Simulation summary

| compound | symmetry | system | theory | remark | substitution energy [eV] |
|---|---|---|---|---|---|
| Cu2CdSiS4 | Pmn21 | Ge substituting for Cd, 1 in 4 | r2SCAN-L | doubtful: it includes the strain energy of another functional's geometry | 1.6 |
| Mn₂CoGe | F4̄3m, no. 216 | aluminum substitutional on germanium, 1 in 8 | SevenNet-l3i5 (machine-learned potential) | - | -0.3 |
| ordered In₀.₅Ga₀.₃₇₅Al₀.₁₂₅N | Cmm2, no. 35 | carbon substitutional on nitrogen (next to 3 Ga and 1 In), 1 in 16 | PBEsol | - | 3.3 |
| GaAl3B2As6 | P3m1 | Se substituting for As (site 3 of 6), 1 in 24 | HSE06 | doubtful | 0.5 |